compound & case & theory & remark & isotropic ¹⁴N hyperfine coupling a [MHz] & axial ¹⁴N hyperfine coupling b (A∥ = a + 2b) [MHz] \\
\hline
AlN (aluminum nitride) & B$_\text{Al}$–C$_\text{N}$ complex, charge 0, spin 1/2, about C1 symmetry, nucleus: N with 4 Al at 1.89 to 1.91 Å, 3.03 Å from the atom with the most spin & r²SCAN on HSE06 geometries & in a test radical the isotropic part was over 25% off the all-electron value & 8.12 & 2.98 \\